| compound | space group | system | theory | remark | result |
|---|---|---|---|---|---|
| amorphous In-Ga oxide (In:Ga = 1:5) | - | O vacancy with one H 3.0 Å away (charge 0; as H on metal; the missing O was bonded to 3 Ga; the metals nearest to the vacant site are Ga at 1.6 Å, Ga at 1.8 Å, Ga at 2.2 Å, Ga at 3.5 Å and Ga at 3.5 Å) | LAK on r2SCAN geometries | not checked against measurements; a learned potential made the glass; this form is never the stable one in HSE06 | RMS field spread σ_B of the whole In, Ga and H EPR hyperfine pattern about its center of gravity 84.9 mT; root-mean-square width of the entire electron spin resonance spectrum arising from indium, gallium and hydrogen hyperfine interactions (neglecting the nucleus that broadens it most) 15.1 mT; spin-density participation ratio normalised to a cell of about 180 atoms 0.034 |
| gaseous Sn(OMe)3 | - | name: trimethoxotin | binary-encounter-Bethe (BEB) theory on G0W0 levels//ωB97X-D3(BJ) | not checked against measurements | total electron impact ionisation cross-section at 10 eV 0.0921 Å²; total electron impact ionisation cross-section at 12 eV 0.808 Å²; total electron impact ionisation cross-section at 15 eV 2.49 Å²; total electron impact ionisation cross-section at 20 eV 6.47 Å²; total electron impact ionisation cross-section at 30 eV 12.3 Å²; total electron impact ionisation cross-section at 50 eV 17.3 Å² |
| methyl-terminated OSG (SiCOH) with Me/Si ≈ 0.33 (Si30C10O55H30 cell) | - | reaction Si-CH3 + CH3OH → Si-OCH3 + CH4 of one molecule with one Si-CH3 bond, at one 1.83 Å bond picked for a low product, with the attacked Si bonded to 3 O and 1 C, and the leaving C to 3 H and 1 Si at angles of 110°, 111° and 112° to the bond, at the transition state | r2SCAN+rVV10 | the glass is a bond-switching model | imaginary normal-mode frequency with the remainder of the glass matrix immobilized 1102 1/cm; Si···C separation of the attacked centre and the leaving atom 2.08 Å; separation between the Si under attack and the incoming molecule's O 1.78 Å; distance between the attacking molecule's oxygen and the transferring hydrogen 1.19 Å; r(leaving C···transferred H) 1.37 Å |
| amorphous oxide with a metal composition of In:Ga:Zn = 5:1:6 | - | O atom (neighbours Zn at 1.98 Å (which has 5 O), Zn at 2.03 Å (4 O), In at 2.18 Å (6 O), In at 2.25 Å (6 O)), melt-quench model no. 7, without defects, 1 eV smearing, energy calibration from the experimental ZnO peak position | LAK with a full core hole on r2SCAN geometries | such values missed their lab check; a learned potential made the glass | O K-edge onset energy (σ = 0.25 Mb) 531.70 eV; O K-edge XAS centroid (528–548 eV) 538.56 eV; position of the 1st of 3 absorption peaks at the O K edge 534.2 eV; energy position of oxygen K-edge XANES peak 2 of 3 538.4 eV; energy position of peak 3 of 3 in the O K-edge absorption spectrum 543.9 eV |
| rutile GeO2 | P42/mnm | Fe on Ge's site, net spin 2 μB at charge 0 and 3 μB at charge -1, in a metastable form at charge -1 | hybrid DFT (HSE06) | a lower electronic state was found; such energies were too low in their lab check | vertical transition energy for radiative electron capture, initial charge state 0 0.84 eV; vertical photoionization energy for electron emission from charge state -1 3.04 eV; vertical photoluminescence energy for hole capture at charge -1 0.73 eV; vertical absorption energy for exciting a valence band electron to the defect at charge 0 2.93 eV |
| HfZrO4 | Pc | Si on Hf's site next to a vacancy of O, on the O site with 2 Hf + 1 Zr neighbours at a mean 2.11 Å, net spin 1 μB at charge +1 and 0 μB at charge 0, in a metastable form at charge +1 | HISS | it has rearranged away from the named sites; one charge is never the lowest (negative U); this method missed its lab check | charge-state transition level (+/0) referenced to the VBM 3.42 eV; charge-state transition level (+/0) under the CBM 3.08 eV |
| monoclinic HfO2 | P21/c | C on O's site next to Ta on Hf's site, charge +2, spin 1/2, on the O site with 3 Hf at a mean 2.08 Å, about C1 symmetry, nucleus: Hf with 7 O at 2.04 to 2.30 Å, 3.07 Å from the atom with the most spin | PBEsol on HSE06 geometries | hardly checked against measurements for such a metal; the isotropic part lacks core polarization | ¹⁷⁷Hf isotropic hyperfine parameter a_iso 16.8 MHz; axial part (A∥ − A_iso)/2 of the ¹⁷⁷Hf hyperfine tensor 1.13 MHz |
| monoclinic (P21/c) Hf0.5Zr0.5O2 with K on 6.25% of the cation sites and compensating vacancies on 4.69% of the O sites | - | stress-free, one quasi-random Hf15Zr15K2O61 cell | hybrid DFT (HSE06) | - | ⟨ε^S⟩, static relative permittivity 17.9; minimum principal static dielectric constant (clamped, constant strain) 15.6; intermediate principal component of the static permittivity tensor (clamped) 18.9; largest principal static dielectric constant at fixed strain 19.1 |
| Si(100)-(2×1):H, one H per surface dimer atom | - | reaction Si-H* + FeCp2 → Si-Fe(C5H5)* + CpH (ligand exchange on a hydrogen-ended surface), 1.18 nm² surface cell | r2SCAN+rVV10 | not checked against measurements; its electronic state is in doubt | E_rxn (separated products vs. separated reactants) 1.68 eV; energy required to desorb the gaseous product 0.23 eV |
| near-interface Al_Hf in an a-HfO2/a-InGaZn4O7 stack | - | 1.0 Å into the amorphous HfO2 from interface 1, at a site bonded to 5 O, Fermi level at the VBM of amorphous InGaZn4O7, against fcc Al and hcp Hf | DFT (r2SCAN) | one site in one model; not converged with the cell's size; not checked against measurements | defect formation energy in charge state +1 2.87 eV |
| Si0.5Ge0.5(100)-(2×1), with one Cl on each dimer atom | - | etch step (*Ge)(*Si)SiCl2 + Cl2(g) → (*Ge)SiCl3 + *SiCl (Cl2 breaking the Si-Si back bond; once the site has reacted with 1 Cl2), 1.22 nm² cell | ωB97M-V//r2SCAN+rVV10 | not checked against measurements; includes the strain of a crowded layer; one random arrangement of the alloy | adsorption energy of the reactant in the initial state, negative when bound -0.19 eV; E(product) − E(separated reactants) -3.06 eV |
| amorphous ZrO2 on an amorphous Al2O3 substrate | - | Al atom (bonded to 5 O at 1.78 to 1.96 Å; 3.5 Å from the defect's centre; 2.3 Å into the amorphous Al2O3 from the interface) at interstitial H (charge +1; 1.8 Å into the amorphous Al2O3 from the interface) in a stack | hybrid DFT (HSE06) | one small model of the interface | IAO partial charge on Al in the ground state 1.32 e |
| amorphous Ga-Zn oxide (Ga:Zn = 5:1) | - | O atom (of a hydroxyl; neighbours Ga at 1.92 Å (which has 4 O), Ga at 1.95 Å (5 O); H at 0.993 Å; 0.99 Å from the defect) at interstitial H (charge +1; as a hydroxyl; nearest metals Ga at 2.3 Å, Ga at 2.4 Å, Ga at 2.7 Å, Ga at 2.9 Å and Ga at 3.0 Å) | r2SCAN ΔSCF | a learned potential made the glass; without the cell's charged background, about 0.2 eV higher per unit of positive charge | ΔBE(O 1s) relative to the O mean in the defect-free film 1.29 eV |
| wurtzite CdS (P6₃mc) in which I replaces 6.25% of the S atoms, a dopant density of 1.2×10²¹ cm⁻³ | - | neutral dopants in a periodic supercell, lattice constants fixed at the undoped r2SCAN+rVV10 values, without SOC | HSE06 on r2SCAN geometries | not checked against measurements | Fermi velocity relative to that of the undoped band, corrected for supercell zone folding 1.01; unfolded-band spectral weight at k_F 89 %; I-projected weight of the band at E_F 1.8 %; projection of the pristine host band onto the atom the dopant replaces, at the Fermi surface 3.4 % |
| isolated Mn adatom at the B-type step (triangular microfacet) on Ir(111) | - | - | transition-state theory on RPBE with r2SCAN+rVV10's prefactor | the same calculation in r2SCAN+rVV10 missed its lab check on barriers; only a scale, as the barrier is under 3 kT | hop frequency per pathway on the terrace at 400 °C 1.2e+11 s⁻¹ |
| InAlP2 (P-4m2) doped with magnesium to 3.4×10²⁰ cm⁻³ (3.12% of the aluminum sites) | - | ordered alloy, neutral dopants in a periodic supercell, undoped r2SCAN lattice parameters, without SOC | DFT (r2SCAN) | not checked against measurements | number of free holes contributed by each dopant atom 1 |
| bixbyite In2O3 | - | complex of Ti incorporated on the In sublattice and Zn incorporated on the In sublattice, q = 0, In sites with In–O = 2.18 Å (×6) and In–O = 2.13–2.23 Å (×6), respectively | DFT (r2SCAN) | - | Bader charge of one O atom 4.5 Å from the defect center -1.28 e; Bader charge of one In atom 5.4 Å from the defect center 1.94 e |
| reaction CH4* → CH3* + H* on Ru/Si-terminated CsCl-type RuSi(110) precovered with 8.2 CH3 per nm² | - | surface cell area 0.97 nm² | harmonic transition-state theory on RPBE//rev-vdW-DF2 | the surface itself rearranges; the layer rearranges into a higher form than its reference, and a lower one may exist; the barrier may be too high, as the path starts above the reactants' lowest state | log10 of the reverse rate coefficient in s⁻¹ per surface site at 300 °C, for unit coverages of the reacting species 9.3 |
| vacant O site with NH introduced, near the interface of amorphous HfO2 on amorphous In2O3 | - | at a depth of 0.0 Å in amorphous HfO2 from interface 1 | HISS | one site in one model; the glass itself may hold the carrier; the passivant doesn't stay bonded at the defect; the defect moves or rebonds away from this site; includes a wider rearrangement of the stack; its depth differs with its charge; the same calculation in HSE06 missed its lab check | ε(+6/+5) − E_VBM, a-In2O3 0.69 eV; ε(+5/+3) − E_VBM, a-In2O3 2.24 eV |
| 4H-SiC (0001) bearing a single OH on each uppermost Si atom | - | ordered monolayer of the silanetriol C11H26O3Si (O-H* + R-Si(OH)3 → O-Si(OH)2R* + H2O, R = undecyl), packing density 3.49 molecules/nm², 2 per supercell | rev-vdW-DF2 | this kind of calculation missed its lab check; on the hexagonally stacked one of this polytype's two terraces; the silanes aren't cross-linked | film thickness from the topmost atom of the uncoated substrate to the topmost atom of the monolayer, ignoring hydrogen 11.1 Å |
| reaction Al(CH3CH(CH2)CH3)(EtCp)* → Al(CH3CH(CH2)CH3)* + (EtCp)* on Al-terminated Ni2Al3(10-11) | - | - | RPBE//rev-vdW-DF2 | this method puts whole depositions too far uphill; an adsorbate's ring lies on the surface, and has nearly left its metal | ΔE of reaction with adsorbates at infinite separation -1.03 eV |
| wurtzite AlN | - | complex of Y incorporated on the Al sublattice and the H interstitial, charge 0, spin 1/2, about Cs symmetry, nucleus: Al with 4 N at 1.85 to 1.93 Å and 1 H at 2.00 Å, 2.0 Å from the atom with the most spin, mean of 2 alike | DD-PBE0 on HSE06 geometries | this charge is never the stable one; the isotropic part lacks core polarization | ²⁷Al isotropic hyperfine coupling constant -9.48 MHz; ²⁷Al anisotropic hyperfine constant b (A∥ = a + 2b) 0.84 MHz |
| periclase (MgO) | - | Pt incorporated on the Mg sublattice, total magnetic moment 1 μB for q = +1 and 2 μB for q = 0 | DFT (r2SCAN) | such values missed their lab check | spectral width of the emission at T = 0 K (e⁻ capture, initial q = +1) 0.82 eV |
| V_S + 2H defect close to the a-HfO2/1L-WS2 interface | - | interface 1, 1.5 Å deep in the monolayer WS2 | r2SCAN+rVV10 | one site in one model; the passivant doesn't stay bonded at the defect; its depth differs with its charge; not checked against measurements | ΔE_rxn for passivation against H2 molecules at a mid-gap E_F of monolayer WS2 (negative exothermic) -1.48 eV |